Within r2SCAN+rVV10, diuranium pentoxide (space group Pbam) is found to have a B0 of 164 GPa. BaSrRu4As4 (space group P4/mmm) was studied in r2SCAN, where its B0 equals 85 GPa.